MgTeO4 (P21/c) (element: O) was studied in r2SCAN, where its energy of a vacancy of O in a face equals 0.57 eV.